Calculated properties

crystal; space group; case; method; remark; formation energy [eV]
orthorhombic MgAg2Ga5; Pbam, no. 55; neutral Ag monovacancy, 32-atom cell, chemical potentials of the pure elements; HSE06 hybrid DFT; doubtful: it includes the strain energy of another functional's geometry; -0.1
hexagonal Ti4AlSiN2; P-6m2, no. 187; neutral Al monovacancy, 32-atom cell, chemical potentials of the pure elements; SevenNet-l3i5 (machine-learned potential); -; 2.6
hexagonal TaMoRh3Co3; P-6m2, no. 187; neutral antisite Mo on the Co sublattice, 24-atom cell, chemical potentials of the pure elements; AM05; doubtful: it includes the strain energy of another functional's geometry; 0.5
La3YGa4; P4/mmm; neutral La vacancy (8-fold site), 32-atom cell, from the pure elements; vdW-DF2; doubtful: it includes the strain energy of another functional's geometry; 1.6